Calculated properties

Crystal & System & Functional & Remark & avg. ICOHP (Ga–As back bonds, intact), before modification, surface Ga binding 1 added Br [eV] & Mean ICOHP of the intact Ga–As back bonds after modification, for surface Ga bonded to 1 added Br [eV] \\
\hline
GaAs(110) + 17.7 Br/nm² (adsorbed on the bare surface) & cell area 1.35 nm² & r2SCAN+rVV10 & a lower structure may exist; a rebuilt layer, which a real surface needn't reach; from a provisional projection & -4.91 & -5.16 \\